Simulation summary

Compound; Space group; Theory; Shear modulus [GPa]; Young's modulus [GPa]
CaMgBe2Te4; I-4, No. 82; r2SCAN+rVV10; 11; 31
MoFeP; P4/nmm, No. 129; DFT (r2SCAN); 131; 339
Ca3MgSi4O12; Ia-3, No. 206; DFT (r2SCAN); 106; 262
Cs3SiF7; P4/mbm, No. 127; DFT (r2SCAN); 12; 31
C14 ZrAl2; P63/mmc; DFT (r2SCAN); 99; 234
Ta12InGa3SnC8; P3m1; DFT (r2SCAN); 130; 323
dilead trioxide; R-3, No. 148; DFT (r2SCAN); 19; 49
La17GdO24Cl6; P1; DFT (r2SCAN); 25; 65
Ta6Nb3Tl3N4; P63/mcm, No. 193; DFT (PBEsol); 92; 238
Li2MoO4; I-42d; DFT (r2SCAN); 23; 59
Mo4NiGe3; I4/mcm, No. 140; DFT (r2SCAN); 90; 239
TlV3O8; P2/c; r2SCAN+rVV10; 19; 48
Hf3Ni4Si4; Immm, No. 71; DFT (r2SCAN); 121; 300
Tb6Pt4Sn3; I4/mcm, No. 140; DFT (r2SCAN); 33; 85
CuPt7Sn8Te8; P1, No. 1; r2SCAN+rVV10; 47; 123
NiAl2SiO6; R3, No. 146; r2SCAN+U; 150; 375
Ag2HgGeS4; Pc, No. 7; DFT (r2SCAN); 15; 41
Lu2NiSi6; Cmmm, No. 65; DFT (r2SCAN); 71; 173
Hg2Ta2O7; Fd-3m; r2SCAN+rVV10; 83; 217
Sm2MnInO6; P21/c; r2SCAN+U; 66; 172
Sc3HfN; P-3m1; DFT (r2SCAN); 48; 122
BaRuIrAs2; I-4m2, No. 119; DFT (r2SCAN); 46; 118
Ge5NbOF15; P1, No. 1; r2SCAN+rVV10; 17; 42
Zn3BeS4; R3m, No. 160; DFT (r2SCAN); 40; 102
ZnBeGe2N4; Pc, No. 7; DFT (r2SCAN); 126; 310
KHTe2O6F2; P1, No. 1; r2SCAN+rVV10; 12; 32
Ti10Hg2PbB16; P3m1, No. 156; DFT (r2SCAN); 136; 331
MgTiGaB3; P-3m1, No. 164; DFT (r2SCAN); 90; 223
AgHgCdGaS4; Pc, No. 7; DFT (r2SCAN); 18; 49
Na8TiAs4; Fd-3m, No. 227; DFT (r2SCAN); 16; 39
MgB7; Imma; r2SCAN+rVV10; 196; 439
ZnNb4S8; F-43m, No. 216; DFT (r2SCAN); 45; 115